Computed values

Task: estimate the transition-state theory on r2SCAN+rVV10 result for the reaction O-H* + SiH3(NEt2) → O-SiH3* + HNEt2 (first ligand exchange) on OH-terminated amorphous SiO₂ (4.1 OH/nm²) (1.45 nm² supercell) (remark: this method missed its lab check on barriers; one patch of a glass that a learned potential made; the products lie above the transition state).
Answer: log10 of the rate constant of crossing the barrier in s⁻¹ (from an intermediate, 100 °C) 8.1, log10 of the rate constant of crossing the barrier in s⁻¹ (from an intermediate, 200 °C) 8.9, log10 of the rate constant of crossing the barrier in s⁻¹ (from an intermediate, 300 °C) 9.5 and log10 of the rate constant of crossing the barrier in s⁻¹ (from an intermediate, 400 °C) 9.9

Task: estimate the transition-state theory on HSE06-D3(BJ)//r2SCAN+rVV10 result for the reaction Si3H8(g) + H* → SiH3* + Si2H6(g) (exchange with a surface group; the molecule's Si atom gives one of its own H atoms to the leaving group, and takes the surface's) at a surface Si atom on hydrogen-terminated Si(001)-2×1 surface (2.36 nm² supercell) (remark: not checked against measurements).
Answer: log10 of the rate constant of crossing the barrier in s⁻¹ (from the adsorbed state, 800 °C) 4.2 and log10 of the rate constant of crossing the barrier in s⁻¹ (from the adsorbed state, 1000 °C) 5.5

Q: What does transition-state theory on RPBE//r2SCAN+rVV10 give for the reaction H* + H* → H2(g) (recombinative desorption) at the two atoms of one dimer (Si-H and Si-H) on otherwise clean Si(001) 2×1 surface with one Ge atom in the nearest equivalent outermost-layer site not bonded to the site (2.36 nm² supercell) (remark: r2SCAN+rVV10 missed its lab check on barriers)?
A: The log10 of the rate constant of crossing the barrier in s⁻¹ (400 °C) is -3.3, the log10 of the rate constant of crossing the barrier in s⁻¹ (600 °C) is 0.6, the log10 of the rate constant of crossing the barrier in s⁻¹ (800 °C) is 3.0 and the log10 of the rate constant of crossing the barrier in s⁻¹ (1000 °C) is 4.7.

Q: What does transition-state theory on r2SCAN+rVV10 give for the reaction N-H* + ZrCp(NMe2)3 → N-Zr(C5H5)(NMe2)2* + HNMe2 (first ligand exchange) on β-Si3N4(0001) with 6.0 NH2 and 6.0 NH per nm² (1.50 nm² cell) (remark: this method missed its lab check on barriers)?
A: The log10 of the rate constant of crossing the barrier in s⁻¹ (from the adsorbed state, 100 °C) is -0.9, the log10 of the rate constant of crossing the barrier in s⁻¹ (from the adsorbed state, 200 °C) is 2.0, the log10 of the rate constant of crossing the barrier in s⁻¹ (from the adsorbed state, 300 °C) is 3.8 and the log10 of the rate constant of crossing the barrier in s⁻¹ (from the adsorbed state, 400 °C) is 5.1.